formula  space group  system  functional  volume per atom [Å³ per atom]
Bi4As2Se3  P-3m1  -3% [1-100] uniaxial strain  SevenNet-l3i5+D3(BJ) (machine-learned potential)  26.9
CaSn2S3  I4/mmm  -  DFT-LDA  22.7